DFT results

Crystal, Symmetry, Case, Method, Remark, Highest Γ-point phonon frequency [cm⁻¹]
tetragonal Ti₂Sn, "I4/mmm, No. 139", constrained to the Hf₂Sn lattice, GGA-PBEsol, without LO-TO splitting, 202
tetragonal LaBi₂O₄Br, "P4/mmm, No. 123", -, DFT-LDA, without LO-TO splitting, 518
rhombohedral CoNi₂Pd, "R3̄m, No. 166", -, r2SCAN meta-GGA, without LO-TO splitting, 290
monoclinic yttrium pyrogermanate, "C2/m, No. 12", "(001) biaxial strain, ε∥ = +2%, ε⊥ = 0", GGA-PBEsol, without LO-TO splitting, 898
Nb5W, Cmmm, -, HSE06 hybrid DFT, without LO-TO splitting, 237
cubic Ag₃AsSe₄, "P4̄3m, No. 215", -, PET-OMAD-S (machine-learned potential), without LO-TO splitting, 227
orthorhombic Fe₅Ga, "Cmmm, No. 65", -, HSE06 hybrid DFT, doubtful; without LO-TO splitting, 293
tetragonal bismuth tantalate, "I4₁/a, No. 88", -, GGA-PBEsol, without LO-TO splitting, 790
monoclinic CoPt₃, "C2/m, No. 12", -, GGA-PBEsol, without LO-TO splitting, 218
tetragonal BeZn₄STe₄, "I4̄, No. 82", -, GGA-PBEsol, without LO-TO splitting, 454
tetragonal Ti₃W₂Al, "P4/mmm, No. 123", -, PET-OMat-S (machine-learned potential), without LO-TO splitting, 299
GaTaSe4, P2/c, on the lattice of InTaSe4, GGA-PBEsol, "doubtful: differences from other cells or methods may come from unequal k-meshes, smearings or other settings; without LO-TO splitting", 241
tetragonal CaLa₂Zn₃, "P4/mmm, No. 123", -, HSE06 hybrid DFT, without LO-TO splitting, 162
In3GaAs3Sb, R3m, -, HSE06 hybrid DFT, without LO-TO splitting, 253
tetragonal Zr₆AlSn, "P4/mmm, No. 123", -, GGA-PBEsol, without LO-TO splitting, 257
orthorhombic Au₂ZnSiS₄, "Pmn2₁, No. 31", -, r2SCAN meta-GGA, without LO-TO splitting, 515